Compound & Symmetry & System & Functional & Result & experiment \\
\hline
(010) GeHfO7Sc2 surface & Cm, no. 8 & slab thickness = 4.4 Å & MACE-MPA-0 (machine-learned potential) & surface energy σ 1.24 J/m2 & - \\
rock-salt PbSe & Fm-3m & - & PBEsol & G_Hill 29.03 GPa; aggregate Young's modulus Y (VRH) 73.19 GPa; elastic stiffness constant C11 127.8 GPa; elastic stiffness constant C12 12.56 GPa; elastic stiffness constant C44 17.64 GPa; Voigt-Reuss-Hill Poisson ratio ν_VRH 0.261 & shear modulus 25.3 GPa (300 K, ultrasonic pulse-echo), Young's modulus 65.2 GPa (rock salt, ultrasonic sound velocity), C11 117.8 GPa (cubic, single crystal, 298 K), C12 19 GPa (300 K), C44 16 GPa (cubic), Poisson's ratio 0.29 (300 K, from measured sound speeds, ultrasonic pulse-echo) \\
N6Nb5Ta & P-6m2, no. 187 & - & MS2 & D(E) averaged from about 0.4 eV below to about 0.4 eV above EF 0.120 states/eV per atom & - \\
(110) Au4Mn surface & I4/m, no. 87 & slab thickness = 13.6 Å & PET-OMat-S (machine-learned potential) & surface energy σ 1.00 J/m2 & - \\